First-principles data

r2SCAN meta-GGA gives Hf2CoP in P21/m an absorption of a small sphere in water (400 to 700 nm) of 15 μm²/μm³ and an absorption of a small sphere in water (700 to 1350 nm) of 6.2 μm²/μm³.

r2SCAN meta-GGA gives Y3Ga2Al7 in Cmmm an absorption of a small sphere in water (400 to 700 nm) of 11 μm²/μm³ and an absorption of a small sphere in water (700 to 1350 nm) of 4.1 μm²/μm³.

r2SCAN meta-GGA gives Ba₂SrAg₃ in P4/mmm, No. 123 an absorption of a small sphere in water (400 to 700 nm) of 22 μm²/μm³ and an absorption of a small sphere in water (700 to 1350 nm) of 17 μm²/μm³.

r2SCAN meta-GGA gives Sc8As3PS3 in R-3m an absorption of a small sphere in water (400 to 700 nm) of 15 μm²/μm³ and an absorption of a small sphere in water (700 to 1350 nm) of 14 μm²/μm³.

r2SCAN meta-GGA predicts that Zr₃Ti₂Zn₃ in Immm, No. 71 has an absorption of a small sphere in water (400 to 700 nm) of 13 μm²/μm³ and an absorption of a small sphere in water (700 to 1350 nm) of 4.5 μm²/μm³.

r2SCAN meta-GGA gives Ni₂SnGe in Pbcm, No. 57 an absorption of a small sphere in water (400 to 700 nm) of 16 μm²/μm³ and an absorption of a small sphere in water (700 to 1350 nm) of 5.7 μm²/μm³.

r2SCAN meta-GGA predicts that Ca₄ZnAl₃ in Pmm2, No. 25 has an absorption of a small sphere in water (400 to 700 nm) of 32 μm²/μm³ and an absorption of a small sphere in water (700 to 1350 nm) of 4.9 μm²/μm³.

r2SCAN meta-GGA predicts that La₂Au₃Ge in Fmmm, No. 69 has an absorption of a small sphere in water (400 to 700 nm) of 23 μm²/μm³ and an absorption of a small sphere in water (700 to 1350 nm) of 6.3 μm²/μm³.